First-principles data

HSE06 ΔSCF on r2SCAN geometries gives the point defect Bi$_{In}$ in zincblende InP [F$\bar{4}$3m] (charge 0, atom: P with 3 In at 2.54 to 2.55 Å and 1 Bi at 2.75 Å, 2.7 Å from the defect) (remark: such values missed their lab check, which had only other elements; one k-point can split like atoms by about 0.3 eV) a change in phosphorus 2p binding energy from its perfect-crystal value of -0.30 eV.